Simulation summary

Crystal, Symmetry, Functional, Remark, "Energy of mixing ΔE_mix (reference states: TaCo2Ga and NbCo2Ga, both in space group Fm-3m) [meV per atom]"
Ta3NbCo8Ga4, Pm-3m, BEEF-vdW, doubtful: it includes the strain energy of another functional's geometry, -0.397